## Hf3GeO8 (I-42m)
r2SCAN results
remark: without LO-TO splitting
highest optical phonon frequency at Γ: 771 cm-1

## CrTiNbO6 (P3)
PBEsol+U results
remark: without LO-TO splitting
highest optical phonon frequency at Γ: 796 cm-1